Simulation summary

crystal; symmetry; theory; remark; E_mix (ref. Pd2AuSn4 and Ag2AuSn4, both R-3m) [meV atom⁻¹]
Ag1 Au1 Pd1 Sn4; P2/m, No. 10; LDA; doubtful: it includes the strain energy of another functional's geometry; 2.327